| Compound | Space group | Method | Energy of a vacancy of S in a face [eV] |
|---|---|---|---|
| BiGaS3 | No. 40 | r2SCAN+rVV10 | 2.31 |
| Bi2In4S9 | No. 11 | r2SCAN+rVV10 | 1.02 |
| GeSiS3 | P21/c | r2SCAN+rVV10 | 2.06 |
| BiS2 | No. 12 | r2SCAN+rVV10 | 0.30 |